{"compound": "gas-phase reaction GaMe2(SiCl3) → GaMe2 + SiCl3", "method": "PBE0-D3(BJ)", "Ga-Si distance to the leaving ligand in the reactant [Å]": 2.420, "total Wiberg-Mayer bond order to the leaving ligand": 0.84, "relaxed force constant of the bond that breaks [N/m]": 127, "Bader charge on the leaving ligand in the reactant [e]": -0.35, "electronic dissociation energy to unrelaxed fragments [kJ/mol]": 307}
{"compound": "(0001) face of SiC (4H polytype) bearing one OH per uppermost Si atom", "system": "surface Si atom (bonded to O and 3 C; 1.6 Å below the surface's top heavy atom; one of 12 alike)", "method": "r²SCAN on r²SCAN+rVV10 geometries", "remark": "an idealized termination", "Bader charge of Si (ground state) [e]": 2.89, "Bader charge of Si (with the core hole, counting its charge) [e]": 2.13}
{"compound": "TiN", "space_group": "Fm-3m", "system": "Cu migration by the vacancy mechanism, on Ti's site, paired with a vacancy of Ti", "method": "PBEsol on r²SCAN geometries", "remark": "the same calculation in r2SCAN missed its lab check", "activation energy of diffusion at a fixed vacancy concentration [eV]": 3.02}
{"compound": "IGZO", "space_group": "P2/m, monoclinic", "system": "H_i-Vac_In, Ga and Zn ordered in rows, charge -2, Cs symmetry, local vibrational mode: the 2nd highest of 3, a bend or wag of H across its bond to O", "method": "RPBE at r²SCAN's lattice", "harmonic wavenumber [cm-1]": 832}
{"compound": "amorphous In-Ga-Zn-O (In:Ga:Zn = 4:2:3)", "system": "O atom (bonded to 1 In and 2 Ga; 2.89 Å from the defect) at an O vacancy holding one H (charge +1; as H on metal; the missing O was bonded to 2 In and 2 Ga; nearest metals Ga at 1.8 Å, Ga at 2.1 Å, In at 2.5 Å, In at 2.5 Å and Zn at 3.2 Å)", "method": "LAK on r²SCAN geometries", "remark": "such values missed their lab check; a learned potential made the glass; the sign means little, as η is near 1", "quadrupole coupling C_Q of ¹⁷O [MHz]": 3.92}
{"compound": "corundum (aluminum oxide)", "system": "Nb_Al, most favourable atomic arrangement for each defect charge", "method": "DD-r²SCAN", "remark": "the supercell may bias an open shell's anisotropy; not checked against measurements", "slope of the formation energy with tensile biaxial strain in the (001) plane (charge 0) [meV/%]": -316, "slope of the formation energy with tensile strain under uniaxial stress along [100] (charge 0) [meV/%]": -111}
{"compound": "amorphous Ga-Zn oxide (Ga:Zn = 5:1)", "system": "Ga atom (bonded to 5 O; 3.46 Å from the defect) at interstitial H (charge -1; as a hydroxyl; nearest metals Ga at 2.3 Å, Zn at 2.8 Å, Ga at 3.0 Å, Ga at 3.1 Å and Ga at 3.1 Å)", "method": "LAK on r²SCAN geometries", "remark": "such values missed their lab check; a learned potential made the glass; metals trap two of the electrons, and in HSE06 such forms are almost never as stable as charge +1", "quadrupole coupling C_Q of ⁷¹Ga [MHz]": 13.2}
{"compound": "bare m-HfO2(001) surface", "system": "surface Hf atom (bonded to 5 O; 0.9 Å below the surface's top heavy atom; one of 4 alike)", "method": "r²SCAN on r²SCAN+rVV10 geometries", "remark": "the surface is metastable, as it has a lower form", "Bader charge of Hf (ground state) [e]": 2.57, "Bader charge of Hf (with the core hole, counting its charge) [e]": 2.70}
{"compound": "a-SiO2 with a surface OH coverage of 4.1 per nm²", "system": "MoO2Cl2 adsorbed on a full inhibitor layer of pinacolborane (bound by HBpin + H* → BC6H12O2* + H2; 2.8 per nm²), surface cell area 1.45 nm², p = 10 Pa", "method": "transition-state theory on ωB97M-V//r²SCAN+rVV10", "remark": "not checked against measurements; one patch of a glass that a learned potential made; the reference layer relaxed to a lower form; the slab has a lower form; with estimated vibrations", "log10 of the equilibrium fractional coverage by the intact molecule, ignoring reactions (400 °C)": -9.5}
{"compound": "molybdenum phosphide", "space_group": "P-6m2, hexagonal", "system": "freestanding (0001) thin film (t = 1.75 nm), ordered array of 5.5 fluorine adatoms per nm² on the upper face of 11 atomic layers ending in molybdenum on both sides", "method": "RPBE on rescaled r²SCAN geometries", "density of states at the Fermi level (per atom of the conductor) [states/(eV atom)]": 0.587}
{"compound": "Si dangling bond (backed by two O and one Ge) near the interface of SiO2 on Ge(001)", "system": "1.1 Å into the amorphous SiO2 from interface 2, total charge 0, reaction: Si• + HF → Si-F + H", "method": "HISS", "remark": "one path at one site in one model; the released atom ends up bonded, not free; not checked against measurements", "forward barrier [eV]": 0.29}
{"compound": "Rh single atom on pristine 1T-phase PtS2 monolayer, free-standing", "method": "r²SCAN+rVV10", "remark": "not checked against measurements; may not be converged; a trap on the path costs more to leave", "barrier to pass through the sheet from where it lands [eV]": 2.35}